Al2Nb3ZrC2 (P3m1), point defect N_C (next to 3 Nb and 3 Zr), sublattice concentration 1/8 / r²SCAN+D3(BJ) / DOS near EF (about ±0.4 eV) 0.347 states/eV per atom
ordered Sn0.4Ge0.6 (Cm), point defect As_Sn (site 1 of 4), sublattice concentration 1/12 / r²SCAN+SOC / DOS near EF (about ±0.4 eV) 0.155 states/eV per atom
PtRh2Sc (P4/mmm), point defect Ag_Rh, x_Ag = 25% / LAK / DOS near EF (about ±0.4 eV) 0.744 states/eV per atom
GaZn2CuSe4 (R3m), neutral point defect V_Ga, 32-atom supercell / LDA / DOS near EF (about ±0.4 eV) 0.295 states/eV per atom
Mo14NbTi (Cmmm) / GGA-PBEsol / DOS near EF (about ±0.4 eV) 0.564 states/eV per atom
NiCo3Fe4 (R-3m) / r²SCAN / DOS near EF (about ±0.4 eV) 0.719 states/eV per atom / spin polarisation in the vicinity of the Fermi level -63.91 % / maximum atom-resolved spin moment 3.112 μB
Ti5Sc3N8 (R-3m) / r²SCAN / DOS near EF (about ±0.4 eV) 0.344 states/eV per atom
Ru6NbTa2Ti3 (I4mm), neutral point defect V_Ru (site 1 of 3), 24-atom supercell / GGA-PBEsol / DOS near EF (about ±0.4 eV) 0.779 states/eV per atom
SnGaAg2Sr (Imm2) / MVS / DOS near EF (about ±0.4 eV) 0.393 states/eV per atom
Ga3InNi4La2 (P-4m2), neutral point defect Ga_La, 30-atom supercell / rev-vdW-DF2 / DOS near EF (about ±0.4 eV) 0.708 states/eV per atom
VMoS3Se (P3m1), neutral point defect Va_Mo (next to 6 S), 36-atom supercell / r²SCAN+D3(BJ) / DOS near EF (about ±0.4 eV) 0.217 states/eV per atom / spin polarisation in the vicinity of the Fermi level -33.72 % / net spin magnetic moment per cell 5.729 μB / maximum atom-resolved spin moment 0.962 μB
Rh6VZr (P4/mmm) / r²SCAN+D3(BJ) / DOS near EF (about ±0.4 eV) 0.710 states/eV per atom
Pt3Al (Pm-3m), Ti substituting for Pt, 16.7% Ti / PBEsol+SOC / DOS near EF (about ±0.4 eV) 0.798 states/eV per atom
L12 Ru3Nb (Pm-3m) / MS-B86bl / DOS near EF (about ±0.4 eV) 1.084 states/eV per atom
C15 Cr2Nb, point defect In_Cr, sublattice concentration 1/16 / r²SCAN+rVV10 / DOS near EF (about ±0.4 eV) 0.894 states/eV per atom
TiHf5C6 (P-3m1), neutral point defect V_C (site 2 of 3), 36-atom supercell / r²SCAN+SOC / DOS near EF (about ±0.4 eV) 0.148 states/eV per atom
TaTiZrGe2 (Cmmm) / AM05 / DOS near EF (about ±0.4 eV) 0.522 states/eV per atom
Ga4Zn3PtSr2 (P-4m2), neutral point defect Pt_Zn (5-fold site), 30-atom supercell / HSE / DOS near EF (about ±0.4 eV) 0.361 states/eV per atom
Y2Ir3Ga (R-3m), neutral Y-on-Ga antisite, 48-atom cell / HSE / DOS near EF (about ±0.4 eV) 0.447 states/eV per atom
scheelite NbCeO4 / WC / DOS near EF (about ±0.4 eV) 1.235 states/eV per atom / spin polarisation in the vicinity of the Fermi level 76.16 % / maximum atom-resolved spin moment 0.844 μB
Ba4Mg3Zn (P4/mmm) / r²SCAN / DOS near EF (about ±0.4 eV) 0.900 states/eV per atom
Zr2Si2TeSe (P4mm) / r²SCAN / DOS near EF (about ±0.4 eV) 0.173 states/eV per atom
BaIrCu (C2/m), Ca substituting for Ba, 1 in 12 / r²SCAN / DOS near EF (about ±0.4 eV) 0.448 states/eV per atom
Hf3ZrC2Sn2 (P3m1) / r²SCAN / DOS near EF (about ±0.4 eV) 0.346 states/eV per atom
Ni5Ca (P6/mmm) / HSE / DOS near EF (about ±0.4 eV) 0.447 states/eV per atom / spin polarisation in the vicinity of the Fermi level -50.53 % / maximum atom-resolved spin moment 0.719 μB
ordered Ta0.5Nb0.5C (P-6m2), point defect Sn_Nb, sublattice concentration 1/8 / r²SCAN+rVV10 (remark: doubtful) / DOS near EF (about ±0.4 eV) 0.332 states/eV per atom
Al3Ga4ZnSr2 (P-4m2), neutral point defect V_Sr, 30-atom supercell / r²SCAN / DOS near EF (about ±0.4 eV) 0.301 states/eV per atom
CaNbPd6 (P4/mmm), neutral Ca vacancy, 32-atom cell / GGA-PBEsol (remark: doubtful) / DOS near EF (about ±0.4 eV) 0.630 states/eV per atom
PtCoFe6 (I4/mmm), point defect Ag_Pt, sublattice concentration 1/4 / GGA-PBEsol / DOS near EF (about ±0.4 eV) 0.762 states/eV per atom / spin polarisation in the vicinity of the Fermi level -31.42 % / net spin magnetic moment per cell 71.42 μB / maximum atom-resolved spin moment 2.742 μB
Ga3PtZr4 (Pmm2) / HSE / DOS near EF (about ±0.4 eV) 0.492 states/eV per atom
In2Pd (C2/m), point defect Ge_In (11-fold site), sublattice concentration 1/24 / GGA-PBEsol / DOS near EF (about ±0.4 eV) 0.375 states/eV per atom
Zr10Si7 (P-31m), point defect W_Zr (site 1 of 3), sublattice concentration 1/30 / GGA-PBEsol / DOS near EF (about ±0.4 eV) 0.551 states/eV per atom